## GaInO$_4$Zn in R3m, Al substitutional on In, ordered model, neutral, 1e20 defects/cm³
HSE06 (partly with r2SCAN force constants) + T-matrix and Boltzmann transport results
remark: the same calculation in r2SCAN missed its lab check; the real, disordered material conducts heat much less well
mean phonon-defect scattering rate from the mass change alone (0.5 THz): 0.0082 ns⁻¹
mean phonon-defect scattering rate from the mass change alone (1 THz): 0.12 ns⁻¹
mean phonon-defect scattering rate from the mass change alone (1.5 THz): 0.61 ns⁻¹
mean phonon-defect scattering rate from the mass change alone (2 THz): 1.5 ns⁻¹
mean phonon-defect scattering rate from the mass change alone (3 THz): 11 ns⁻¹
mean phonon-defect scattering rate from the mass change alone (4 THz): 26 ns⁻¹

## diamond cubic Si in Fd$\bar{3}$m, N at a substitutional site, neutral, 1 unpaired electron, N relaxed off the site, 1e20 defects/cm³
HSE06 (partly with r2SCAN force constants) + T-matrix and Boltzmann transport results
remark: the same calculation in r2SCAN missed its lab check; leaves out scattering by the defect's spin or reorientation; from a small supercell, whose images affect the defect strongly
mean phonon-defect scattering rate from the mass change alone (1 THz): 0.0064 ns⁻¹
mean phonon-defect scattering rate from the mass change alone (1.5 THz): 0.033 ns⁻¹
mean phonon-defect scattering rate from the mass change alone (2 THz): 0.11 ns⁻¹
mean phonon-defect scattering rate from the mass change alone (3 THz): 0.75 ns⁻¹
mean phonon-defect scattering rate from the mass change alone (4 THz): 4.6 ns⁻¹
mean phonon-defect scattering rate from the mass change alone (6 THz): 17 ns⁻¹